Formula & System & Functional & Maximum Ni-C bond length within the adsorbate [angstrom] & Longest intra-adsorbate C-C bond length [angstrom] \\
\hline
Ni(CH2CHCH2)Cp adsorbed on Si-terminated NiSi2(111) precovered with 7.8 Cl per nm² & 1.15 nm² cell & rev-vdW-DF2 & 2.16 & 1.44 \\